Calculated properties

Task: estimate the DFT (PBEsol) result for polar orthorhombic (Pca21) ZrO$_{2}$ with Al on 3.12% of the cation sites and F on 1.56% of the anion sites (stress-free, single Zr$_{31}$AlO$_{63}$F special quasirandom structure, collective polarization reversal through the Pbcm intermediate with oxygen crossing the cation planes) (remark: the same calculation in r2SCAN+rVV10 missed its lab check; real films switch at far lower fields).
Answer: intrinsic E$_{c}$ from the steepest slope of the path (forward) 12.5 MV/cm and intrinsic coercive field from the maximum slope of the switching path, backward 12.5 MV/cm

Task: estimate the DFT-LDA result for wz-GaN with a cation-site Y concentration of 16.7% (+3% biaxially strained (0001) film, disorder represented by a single Ga$_{40}$Y$_{8}$N$_{48}$ SQS, concerted polarization flip through the flat-layered hexagonal structure) (remark: the same calculation in r2SCAN+rVV10 missed its lab check; real films switch at far lower fields).
Answer: intrinsic E$_{c}$ from the steepest slope of the path (forward) 27.1 MV/cm and intrinsic coercive field from the maximum slope of the switching path, backward 27.3 MV/cm

Q: What does r2SCAN meta-GGA give for Zn-Hf co-doped wurtzite AlN with 4.17% Zn and 4.17% Hf on the cation sites (0 GPa, one Al$_{44}$Zn$_{2}$Hf$_{2}$N$_{48}$ quasirandom supercell, spatially uniform +P to −P switching through P6_3/mmc) (remark: the same calculation in r2SCAN+rVV10 missed its lab check; real films switch at far lower fields)?
A: The intrinsic E$_{c}$ from the steepest slope of the path (forward) is 28.6 MV/cm and the intrinsic coercive field from the maximum slope of the switching path, backward is 28.9 MV/cm.

Task: estimate the DFT-LDA result for polar orthorhombic (Pca21) ZrO$_{2}$ with Ga on 12.5% of the cation sites and F on 6.25% of the anion sites (zero external stress, single Zr$_{28}$Ga$_{4}$O$_{60}$F$_{4}$ SQS cell, concerted ferroelectric switching via tetragonal geometry) (remark: the same calculation in r2SCAN+rVV10 missed its lab check; real films switch at far lower fields).
Answer: intrinsic E$_{c}$ from the steepest slope of the path (forward) 9.5 MV/cm and intrinsic coercive field from the maximum slope of the switching path, backward 5.6 MV/cm

Task: estimate the r2SCAN+rVV10 result for polar Pca2₁ Hf$_{0.5}$Zr$_{0.5}$O$_{2}$ with cation-site fractions of 3.12% La and 3.12% Ta (stress-free, single Hf$_{15}$Zr$_{15}$LaTaO$_{64}$ special quasirandom structure, collective polarization reversal through the Pbcm intermediate with oxygen crossing the cation planes) (remark: this method missed its lab check; real films switch at far lower fields).
Answer: intrinsic E$_{c}$ from the steepest slope of the path (forward) 15.6 MV/cm and intrinsic coercive field from the maximum slope of the switching path, backward 16.2 MV/cm

Task: estimate the DFT (PBEsol) result for Pca2_1 Hf$_{0.5}$Zr$_{0.5}$O$_{2}$:(Al,Sc) with 6.25% Al and 6.25% Sc on the cation sublattice and 3.12% charge-compensating V_O on the O sublattice (zero external stress, single Hf$_{14}$Zr$_{14}$Al$_{2}$Sc$_{2}$O$_{62}$ SQS cell, concerted ferroelectric switching via tetragonal geometry) (remark: the same calculation in r2SCAN+rVV10 missed its lab check; a more distorted form of the stress-free polar phase is lower; probably an upper bound; real films switch at far lower fields).
Answer: intrinsic E$_{c}$ from the steepest slope of the path (forward) 14.0 MV/cm and intrinsic coercive field from the maximum slope of the switching path, backward 9.7 MV/cm

Task: estimate the DFT (PBEsol) result for wz-ZnO with a cation-site Mg concentration of 16.7% (-1% biaxially strained (0001) film, disorder represented by a single Zn$_{40}$Mg$_{8}$O$_{48}$ SQS, concerted polarization flip through the flat-layered hexagonal structure) (remark: the same calculation in r2SCAN+rVV10 missed its lab check; real films switch at far lower fields).
Answer: intrinsic E$_{c}$ from the steepest slope of the path (forward) 30.9 MV/cm and intrinsic coercive field from the maximum slope of the switching path, backward 30.8 MV/cm

Q: What does DFT-LDA give for Pca2₁ ZrO$_{2}$ with 3.12% Co on cation sites, compensated by vacancies on 1.56% of O sites (zero stress, single Zr$_{31}$CoO$_{63}$ SQS cell, homogeneous polarization switching with polar and spacer layers interchanged) (remark: the same calculation in r2SCAN+rVV10 missed its lab check; real films switch at far lower fields)?
A: The intrinsic E$_{c}$ from the steepest slope of the path (forward) is 9.0 MV/cm and the intrinsic coercive field from the maximum slope of the switching path, backward is 6.8 MV/cm.

Q: What does r2SCAN meta-GGA give for polar orthorhombic (Pca21) Hf0.5Zr0.5O2 with Ce on 6.25% of the cation sites ((001) film at -3% biaxial strain, one quasi-random Hf15Zr15Ce2O64 cell, uniform polarization reversal with the polar and spacer layers swapping roles) (remark: the same calculation in r2SCAN+rVV10 missed its lab check; real films switch at far lower fields)?
A: The intrinsic E$_{c}$ from the steepest slope of the path (forward) is 13.2 MV/cm and the intrinsic coercive field from the maximum slope of the switching path, backward is 13.1 MV/cm.

Task: estimate the r2SCAN meta-GGA result for Pca2₁ HfO$_{2}$ with 3.12% Ca on cation sites, compensated by vacancies on 1.56% of O sites (Hf$_{31}$CaO$_{63}$ SQS (one configuration), (111) film strained biaxially by -2%, collective polarization reversal, o-t-o path) (remark: the same calculation in r2SCAN+rVV10 missed its lab check; the tetragonal structure is no minimum here, so the path may pass by others; real films switch at far lower fields).
Answer: intrinsic E$_{c}$ from the steepest slope of the path (forward) 12.7 MV/cm and intrinsic coercive field from the maximum slope of the switching path, backward 9.3 MV/cm

Q: What does r2SCAN meta-GGA give for polar orthorhombic (Pca21) ZrO2 with Ca on 3.12% of the cation sites and compensating vacancies on 1.56% of the O sites ((111) film at +2% biaxial strain, one quasi-random Zr31CaO63 cell, uniform polarization reversal with the polar and spacer layers swapping roles) (remark: the same calculation in r2SCAN+rVV10 missed its lab check; real films switch at far lower fields)?
A: The intrinsic E$_{c}$ from the steepest slope of the path (forward) is 5.2 MV/cm and the intrinsic coercive field from the maximum slope of the switching path, backward is 4.7 MV/cm.

Task: estimate the DFT-LDA result for HfO$_{2}$, polar orthorhombic phase (Pca21) (film orientation (001), biaxial strain -1%, switching mode uniform, path via tetragonal) (remark: the same calculation in r2SCAN+rVV10 missed its lab check; real films switch at far lower fields).
Answer: intrinsic E$_{c}$ from the steepest slope of the path (forward) 19.7 MV/cm and intrinsic coercive field from the maximum slope of the switching path, backward 19.7 MV/cm

Task: estimate the DFT-LDA result for Ti-doped polar orthorhombic HfO$_{2}$ (Pca2₁) with Ti on 6.25% of cation sites ((111) film, -3% biaxial strain, Hf$_{30}$Ti$_{2}$O$_{64}$ SQS cell, homogeneous polarization switching with polar and spacer layers interchanged) (remark: the same calculation in r2SCAN+rVV10 missed its lab check; real films switch at far lower fields).
Answer: intrinsic E$_{c}$ from the steepest slope of the path (forward) 12.4 MV/cm and intrinsic coercive field from the maximum slope of the switching path, backward 12.4 MV/cm

Task: estimate the DFT-LDA result for polar orthorhombic (Pca21) Hf0.5Zr0.5O2 with Ce on 6.25% of the cation sites (stress-free, one quasi-random Hf15Zr15Ce2O64 cell, uniform polarization reversal with oxygen crossing the cation planes, through Pbcm) (remark: the same calculation in r2SCAN+rVV10 missed its lab check; real films switch at far lower fields).
Answer: intrinsic E$_{c}$ from the steepest slope of the path (forward) 16.5 MV/cm and intrinsic coercive field from the maximum slope of the switching path, backward 16.5 MV/cm

Q: What does DFT (PBEsol) give for Pca2₁ Hf$_{0.5}$Zr$_{0.5}$O$_{2}$ with 6.25% La on cation sites, compensated by vacancies on 1.56% of O sites ((001)-oriented film at 0% epitaxial strain, biaxial, one Hf$_{15}$Zr$_{15}$La$_{2}$O$_{63}$ special quasirandom structure, uniform switching through the Pbcm phase, oxygen ions passing through the cation planes) (remark: the same calculation in r2SCAN+rVV10 missed its lab check; real films switch at far lower fields)?
A: The intrinsic E$_{c}$ from the steepest slope of the path (forward) is 17.0 MV/cm and the intrinsic coercive field from the maximum slope of the switching path, backward is 16.4 MV/cm.

Task: estimate the DFT-LDA result for wurtzite GaN with Sc on 50% of the cation sites ((0001) film at +1% biaxial strain, one quasi-random Ga24Sc24N48 cell, uniform polarization reversal through the layered hexagonal structure) (remark: the same calculation in r2SCAN+rVV10 missed its lab check; real films switch at far lower fields).
Answer: intrinsic E$_{c}$ from the steepest slope of the path (forward) 11.1 MV/cm and intrinsic coercive field from the maximum slope of the switching path, backward 11.0 MV/cm

Q: What does r2SCAN+rVV10 give for wz-Al$_{0.75}$Sc$_{0.25}$N with a cation-site Ga concentration of 8.33% (0% biaxially strained (0001) film, disorder represented by a single Al$_{32}$Sc$_{12}$Ga$_{4}$N$_{48}$ SQS, concerted polarization flip through the flat-layered hexagonal structure) (remark: this method missed its lab check; real films switch at far lower fields)?
A: The intrinsic E$_{c}$ from the steepest slope of the path (forward) is 28.0 MV/cm and the intrinsic coercive field from the maximum slope of the switching path, backward is 27.3 MV/cm.

Task: estimate the r2SCAN meta-GGA result for wz-Al$_{0.83}$Sc$_{0.17}$N with a cation-site Lu concentration of 8.33% (0 GPa, one Al$_{36}$Sc$_{8}$Lu$_{4}$N$_{48}$ quasirandom supercell, spatially uniform +P to −P switching through P6_3/mmc) (remark: the same calculation in r2SCAN+rVV10 missed its lab check; real films switch at far lower fields).
Answer: intrinsic E$_{c}$ from the steepest slope of the path (forward) 20.1 MV/cm and intrinsic coercive field from the maximum slope of the switching path, backward 19.6 MV/cm

Q: What does r2SCAN meta-GGA give for wurtzite AlN with a Sc cation site fraction of 33.3% and every dopant column along c fully occupied (stress-free Al$_{32}$Sc$_{16}$N$_{48}$ supercell, coherent polarization reversal via the layered hexagonal structure) (remark: the same calculation in r2SCAN+rVV10 missed its lab check; real films switch at far lower fields)?
A: The intrinsic E$_{c}$ from the steepest slope of the path (forward) is 17.7 MV/cm and the intrinsic coercive field from the maximum slope of the switching path, backward is 17.7 MV/cm.

Q: What does DFT-LDA give for Pca2₁ Hf$_{0.5}$Zr$_{0.5}$O$_{2}$ with 6.25% Sc on cation sites, compensated by vacancies on 1.56% of O sites ((001)-oriented film at +1% epitaxial strain, biaxial, one Hf$_{15}$Zr$_{15}$Sc$_{2}$O$_{63}$ special quasirandom structure, uniform switching through the Pbcm phase, oxygen ions passing through the cation planes) (remark: the same calculation in r2SCAN+rVV10 missed its lab check; real films switch at far lower fields)?
A: The intrinsic E$_{c}$ from the steepest slope of the path (forward) is 17.2 MV/cm and the intrinsic coercive field from the maximum slope of the switching path, backward is 16.9 MV/cm.

Task: estimate the r2SCAN meta-GGA result for polar Pca2₁ Hf$_{0.5}$Zr$_{0.5}$O$_{2}$ with cation-site fractions of 12.5% Y and 12.5% Ta (stress-free, single Hf$_{12}$Zr$_{12}$Y$_{4}$Ta$_{4}$O$_{64}$ special quasirandom structure, collective polarization reversal through the Pbcm intermediate with oxygen crossing the cation planes) (remark: the same calculation in r2SCAN+rVV10 missed its lab check; real films switch at far lower fields).
Answer: intrinsic E$_{c}$ from the steepest slope of the path (forward) 16.4 MV/cm and intrinsic coercive field from the maximum slope of the switching path, backward 16.9 MV/cm

Task: estimate the r2SCAN meta-GGA result for Te-doped polar orthorhombic Hf$_{0.5}$Zr$_{0.5}$O$_{2}$ (Pca2₁) with Te on 12.5% of cation sites (stress-free, single Hf$_{14}$Zr$_{14}$Te$_{4}$O$_{64}$ special quasirandom structure, collective polarization reversal through the Pbcm intermediate with oxygen crossing the cation planes) (remark: the same calculation in r2SCAN+rVV10 missed its lab check; real films switch at far lower fields).
Answer: intrinsic E$_{c}$ from the steepest slope of the path (forward) 17.7 MV/cm and intrinsic coercive field from the maximum slope of the switching path, backward 19.0 MV/cm

Q: What does DFT (PBEsol) give for Pca2₁ Hf$_{0.5}$Zr$_{0.5}$O$_{2}$ with 3.12% Ca on cation sites, compensated by vacancies on 1.56% of O sites (Zr$_{16}$Hf$_{15}$CaO$_{63}$ SQS (one configuration), (111) film strained biaxially by 0%, collective polarization reversal, o-t-o path) (remark: the same calculation in r2SCAN+rVV10 missed its lab check; real films switch at far lower fields)?
A: The intrinsic E$_{c}$ from the steepest slope of the path (forward) is 10.0 MV/cm and the intrinsic coercive field from the maximum slope of the switching path, backward is 9.0 MV/cm.

Task: estimate the DFT-LDA result for wz-ZnO with a cation-site Mg concentration of 66.7% (-2% biaxially strained (0001) film, disorder represented by a single Mg$_{32}$Zn$_{16}$O$_{48}$ SQS, concerted polarization flip through the flat-layered hexagonal structure) (remark: the same calculation in r2SCAN+rVV10 missed its lab check; real films switch at far lower fields).
Answer: intrinsic E$_{c}$ from the steepest slope of the path (forward) 32.3 MV/cm and intrinsic coercive field from the maximum slope of the switching path, backward 32.3 MV/cm